DFT results

Within r2SCAN meta-GGA, Zr3W3C5 (Cm, #8) (biaxially strained by -1% in the (001) plane) is found to have a cell length a of 5.470 Å, a lattice parameter b of 9.458 Å, a c lattice constant of 5.580 Å, a crystallographic density Dx of 10.79 g/cc, a mean nearest-neighbour distance of 2.121 Å and a shortest bond length from C to its first coordination sphere of 2.045 Å.
Within WC, ZrFe2Sn (Fm-3m, #225) is found to have an isotropic shear modulus μ (Hill approximation) of 106.0 GPa, a modulus of elasticity (Hill average) of 268.2 GPa, a C11 of 333.2 GPa, a C12 of 118.1 GPa, a C44 of 105.0 GPa and a νH of 0.265.
Ti2ZrSe5Te (P3m1) (+1.5% biaxial strain in the (0001) plane) was studied in rev-vdW-DF2 (remark: doubtful: the average over energy may be far from the value at the Fermi level itself, and can even change the other way), where its N(E) within ~0.2 eV of EF equals 0.294 states/eV per atom.
MgGaInSe2STe (P1, #1) was studied in HSE06 hybrid DFT, where its theoretical bandgap equals 2.27 eV.